Simulation summary

rev-vdW-DF2 gives a Br atom occupying a Se lattice site (Br_Se) (site 2 of 4) in MoNb₂Se₈W in Pmm2 (1 in 16) a substitution energy of -0.8 eV.